{"formula": "interstitial H in amorphous In-Ga-Zn oxide (In:Ga:Zn = 1:4:1)", "case": "charge +1, as a hydroxyl whose O is bonded to Ga at 1.84 Å, Zn at 1.93 Å, with the next O 1.61 Å from H", "xc": "r2SCAN", "remark": "a learned potential made the glass; this method's wavenumbers just missed their lab check", "harmonic O–H stretch wavenumber [cm-1]": 3056, "O–H bond length [Å]": 0.993, "net atomic charge of H from Bader analysis [e]": 0.64}
{"formula": "interstitial H in amorphous In-Zn oxide (In:Zn = 5:1)", "case": "charge -1, as a hydroxyl whose O is bonded to Zn at 1.99 Å, In at 2.20 Å, with the next O 1.87 Å from H", "xc": "r2SCAN", "remark": "a learned potential made the glass; this method's wavenumbers just missed their lab check", "harmonic O–H stretch wavenumber [cm-1]": 3391, "O–H bond length [Å]": 0.981, "net atomic charge of H from Bader analysis [e]": 0.58}
{"formula": "H interstitial in amorphous In-Ga-Zn-O (In:Ga:Zn = 3:1:1)", "case": "charge -1, hydroxyl configuration, O coordinated to Zn at 1.88 Å and In at 2.19 Å, second-nearest O to H at 1.94 Å", "xc": "r2SCAN", "remark": "a learned potential made the glass; this method's wavenumbers just missed their lab check", "harmonic O–H stretch wavenumber [cm-1]": 3602, "O–H bond length [Å]": 0.973, "net atomic charge of H from Bader analysis [e]": 0.60}
{"formula": "interstitial H in amorphous In-Ga-Zn oxide (In:Ga:Zn = 2:1:3)", "case": "charge +1, as a hydroxyl whose O is bonded to In at 2.12 Å, Zn at 2.24 Å, In at 2.28 Å, with the next O 1.65 Å from H", "xc": "r2SCAN", "remark": "a learned potential made the glass; this method's wavenumbers just missed their lab check", "harmonic O–H stretch wavenumber [cm-1]": 2857, "O–H bond length [Å]": 1.009, "net atomic charge of H from Bader analysis [e]": 0.62}
{"formula": "H_i in low-density a-InGaZnO4 (ρ = 5.24 g/cm³)", "case": "charge -1, hydroxyl configuration, O coordinated to Zn at 1.96 Å and In at 2.16 Å, second-nearest O to H at 2.0 Å", "xc": "r2SCAN", "remark": "a learned potential made the glass; this method's wavenumbers just missed their lab check", "harmonic O–H stretch wavenumber [cm-1]": 3519, "O–H bond length [Å]": 0.976, "net atomic charge of H from Bader analysis [e]": 0.59}
{"formula": "H interstitial in amorphous In-Ga-Zn-O (In:Ga:Zn = 2:2:1)", "case": "charge -1, hydroxyl configuration, O coordinated to Zn at 2.08 Å and In at 2.11 Å, second-nearest O to H at 2.2 Å", "xc": "r2SCAN", "remark": "a learned potential made the glass; this method's wavenumbers just missed their lab check", "harmonic O–H stretch wavenumber [cm-1]": 3680, "O–H bond length [Å]": 0.968, "net atomic charge of H from Bader analysis [e]": 0.58}
{"formula": "H interstitial in amorphous In-Ga-Zn-O (In:Ga:Zn = 4:2:3)", "case": "q = -1, H attached to an O that binds Zn at 2.02 Å, Zn at 2.06 Å and In at 2.29 Å, with the second-nearest O 2.14 Å from H", "xc": "r2SCAN", "remark": "a learned potential made the glass; this method's wavenumbers just missed their lab check", "harmonic O–H stretch wavenumber [cm-1]": 3515, "O–H bond length [Å]": 0.978, "net atomic charge of H from Bader analysis [e]": 0.59}
{"formula": "H interstitial in amorphous In-Ga-Zn-O (In:Ga:Zn = 3:1:2)", "case": "charge +1, hydroxyl configuration, O coordinated to Ga at 1.93 Å and In at 2.14 Å, second-nearest O to H at 1.46 Å", "xc": "r2SCAN", "remark": "a learned potential made the glass; this method's wavenumbers just missed their lab check", "harmonic O–H stretch wavenumber [cm-1]": 2505, "O–H bond length [Å]": 1.027, "net atomic charge of H from Bader analysis [e]": 0.64}
{"formula": "interstitial H in amorphous In-Ga-Zn oxide (In:Ga:Zn = 4:1:1)", "case": "charge -1, as a hydroxyl whose O is bonded to In at 2.21 Å, In at 2.39 Å, In at 2.41 Å, with the next O 2.38 Å from H", "xc": "r2SCAN", "remark": "a learned potential made the glass; this method's wavenumbers just missed their lab check", "harmonic O–H stretch wavenumber [cm-1]": 3667, "O–H bond length [Å]": 0.968, "net atomic charge of H from Bader analysis [e]": 0.53}
{"formula": "H interstitial in amorphous In-Ga-Zn-O (In:Ga:Zn = 2:1:2)", "case": "Q = -1, μ_3-hydroxo, r(Zn–O) = 1.96, 2.24 Å, r(Ga–O) = 1.96 Å, shortest r(H···O′) = 1.65 Å", "xc": "r2SCAN", "remark": "a learned potential made the glass; this method's wavenumbers just missed their lab check", "harmonic O–H stretch wavenumber [cm-1]": 2951, "O–H bond length [Å]": 1.004, "net atomic charge of H from Bader analysis [e]": 0.62}
{"formula": "H_i defect in amorphous Ga-Zn oxide, cation ratio Ga:Zn = 1:1", "case": "+1 charge state, OH with O bonded to Ga (1.89 Å) and Zn×2 (2.01/2.25 Å), d(H···O) = 1.61 Å to the next O", "xc": "r2SCAN", "remark": "a learned potential made the glass; this method's wavenumbers just missed their lab check", "harmonic O–H stretch wavenumber [cm-1]": 2834, "O–H bond length [Å]": 1.011, "net atomic charge of H from Bader analysis [e]": 0.63}
{"formula": "interstitial H in amorphous In-Ga-Zn oxide (In:Ga:Zn = 1:3:2)", "case": "charge +1, as a hydroxyl whose O is bonded to Ga at 2.16 Å, In at 2.23 Å, In at 2.41 Å, with the next O 1.74 Å from H", "xc": "r2SCAN", "remark": "a learned potential made the glass; this method's wavenumbers just missed their lab check", "harmonic O–H stretch wavenumber [cm-1]": 3049, "O–H bond length [Å]": 1.001, "net atomic charge of H from Bader analysis [e]": 0.62}